crystal  space group  system  method  result
tetragonal Nb₄N₃  -  -  r2SCAN+rVV10  D(E) averaged from about 0.2 eV below to about 0.2 eV above E_F 0.367 states/eV per atom
B2 RuAl  Pm3̄m, #221  +2.4% uniaxial strain along [110], other dimensions held  r²SCAN  D(E) averaged from about 0.2 eV below to about 0.2 eV above E_F 0.768 states/eV per atom; average Fermi velocity 5.681 10⁵ m/s; strain energy E_s 8.780 meV atom⁻¹; uniaxial stress (+ tensile, − compressive) 8.619 GPa
TaWSi₄  Cmmm, #65  -  GGA-PBE  D(E) averaged from about 0.2 eV below to about 0.2 eV above E_F 0.238 states/eV per atom
Ge₂SbGaTe₅  P3m1, #156  +0.8% biaxial strain in the (0001) plane  rev-vdW-DF2  D(E) averaged from about 0.2 eV below to about 0.2 eV above E_F 0.278 states/eV per atom; strain energy E_s 0.658 meV atom⁻¹; mean biaxial stress (tension positive) 0.513 GPa